First-principles data

With HSE06, we obtain for Hf substituting for Sn (Hf_Sn) in strontium orthostannate (P4_2/ncm) (1 of 4 replaced) a substitution energy of -5.77 eV.
Calculations on Cd substituting for In (site 3 of 3) in AgIn5 (P4/mmm) (1 in 20) with r2SCAN+SOC (remark: doubtful: it includes the strain energy of another functional's geometry) yield a substitution energy of 0.01 eV.
Calculations on Ti substituting for Mn in Mn2AlB2 (P4/mbm) (1 in 12) with PBEsol yield a substitution energy of -0.13 eV.
With SevenNet-l3i5 (machine-learned potential), we obtain for As substituting for O (As_O) (4-fold site) in pyrochlore indium disilicate (1 of 28 replaced) a substitution energy of 7.07 eV.
Calculations on S substituting for Te (next to 3 In) in In3GaTeSe3 (Cm) (1 in 6) with rVV10 yield a substitution energy of -0.90 eV.
With r2SCAN, we obtain for Ca substituting for Nb (Ca_Nb) in niobium tetratelluride (C2/c) (1 of 6 replaced) (remark: doubtful) a substitution energy of -0.80 eV.
With LDA, we obtain for Ti substituting for Nb (Ti_Nb) in beta-diniobium carbide (1 of 18 replaced) (remark: doubtful: it includes the strain energy of another functional's geometry) a substitution energy of -0.06 eV.
With r2SCAN+rVV10, we obtain for Au substituting for Cu in CuSiO3 (Pmma) (1 in 6) (remark: not the ground state) a substitution energy of 2.83 eV.